When chalcopyrite cadmium germanium phosphide [I-42d] (-0.5% strain applied along the [001] axis) is calculated with DFT-PBEsol (remark: without LO-TO splitting), the top optical phonon is 379 cm-1.
We ran r2SCAN+D3(BJ) on ordered TiPtS1.5Se2.5 [Pm] (+1.5% strain applied along the [001] axis) (remark: without LO-TO splitting) and found that its top optical phonon is 343 cm-1.
When the La-Co compound LaCo [R-3m] is calculated with HSEsol (remark: without LO-TO splitting), the top optical phonon is 265 cm-1.
When the Ni-Pt-Mn compound Ni2PtMn [P4/mmm] (in the Ni2PtPd lattice) is calculated with DFT-r2SCAN (remark: without LO-TO splitting), the top optical phonon is 248 cm-1.
When the Co-Ni compound Co3Ni [Pm-3m] (under an applied pressure of 3 GPa) is calculated with HISS (remark: without LO-TO splitting), the top optical phonon is 330 cm-1.
When the Nb-Pt compound Nb2Pt [P4/nmm] is calculated with rev-vdW-DF2 (remark: without LO-TO splitting), the top optical phonon is 243 cm-1.
When Cu5Si (pentacopper silicide) [R32] is calculated with DFT-r2SCAN (remark: without LO-TO splitting), the top optical phonon is 288 cm-1.
When Ag2Sb [C2/c] is calculated with SevenNet-l3i5 (machine-learned potential) (remark: doubtful: it relaxed to a cell whose proportions differ from the given one's by over 8%; without LO-TO splitting), the top optical phonon is 107 cm-1.
We ran DFT-PBEsol on the calcium yttrium boride CaYB4 [P6/mmm] (remark: without LO-TO splitting) and found that its top optical phonon is 625 cm-1.
When the tantalum vanadium nitride TaV2N3 [R32] is calculated with DFT-PBEsol (remark: without LO-TO splitting), the top optical phonon is 681 cm-1.
We ran MACE-MPA-0 (machine-learned potential) on Ca3ZnO4 [I4/mmm] (remark: without LO-TO splitting) and found that its top optical phonon is 428 cm-1.
We ran DFT-r2SCAN on the Nb-Pd compound Nb2Pd [Fmmm] (biaxially strained by -0.5% in the (100) plane) (remark: without LO-TO splitting) and found that its top optical phonon is 232 cm-1.